SiH2N(C(CH3)(NCH(CH3)2))(CH(CH3)2) adsorbed on the (110) surface of CoSi2 terminated by both Co and Si by rev-vdW-DF2 -> smallest bond length between N of the adsorbate and Si of the surface 1.93 Å, smallest bond length between N of the adsorbate and Co of the surface 2.12 Å, smallest bond length between Si of the adsorbate and Co of the surface 2.23 Å, shortest adsorbate-surface Si-Si bond length 2.90 Å, d_max(C-C) within the adsorbate 1.53 Å, longest carbon-nitrogen bond length in the adsorbate 1.52 Å
CH3CH(CH3)NH2 adsorbed on the (010) surface of NiSi with mixed Ni/Si termination (lattice parameters b < a < c) by rev-vdW-DF2 -> smallest bond length between N of the adsorbate and Si of the surface 1.95 Å, r(C–C) within the adsorbate 1.52 Å, internal C-N bond length of the adsorbate 1.51 Å